Computed values

Within MACE-MPA-0 (machine-learned potential), NbAu2Zn (Fm-3m) (remark: without LO-TO splitting) is found to have an ω_max(Γ) of 139 cm⁻¹.
the Co-Ni-Sn compound Co2NiSn (P4/mmm) (lattice parameters set to Co2NiGa values) was studied in HSE06 hybrid DFT (remark: without LO-TO splitting), where its ω_max(Γ) equals 308 cm⁻¹.
InGa5N3As3 (Pmm2) was studied in GGA-PBEsol (remark: without LO-TO splitting), where its ω_max(Γ) equals 595 cm⁻¹.
Within SevenNet-0 (machine-learned potential), indium scandium oxide (InSc3O6) (Cm) (remark: without LO-TO splitting) is found to have an ω_max(Γ) of 637 cm⁻¹.